First-principles data

Sc₅Te₃ (No. 193) by DFT (PBEsol) → heat of formation -0.92 eV/atom
MoSeTe (Pnnm), sheet, 1 layer by r²SCAN+D3(BJ) → heat of formation -0.42 eV/atom